1. C (Fd-3m), Mo on C's site, charge -1, spin 1/2, about D2d symmetry, nucleus: C with 4 C at 1.50 to 1.56 Å, 2.57 Å from the atom with the most spin, mean of 4 alike: PBEsol on HSE06 geometries ¹³C Fermi contact term a 53.3 MHz, axial component b of the carbon-13 hyperfine tensor (A∥ = a + 2b) 2.23 MHz, Voronoi spin population of the atom 0.022 electrons
2. β-SiC, Mg atom occupying a Si lattice site (Mg(Si)), 3C polytype, charge 0, spin 1, about C3v symmetry, nucleus: C with 3 Si at 1.84 to 1.86 Å and 1 Mg at 2.14 Å, with the most spin, mean of 3 alike: DD-PBE0 on HSE06 geometries ¹³C Fermi contact term a 16.4 MHz, axial component b of the carbon-13 hyperfine tensor (A∥ = a + 2b) 19.3 MHz, Voronoi spin population of the atom 0.406 electrons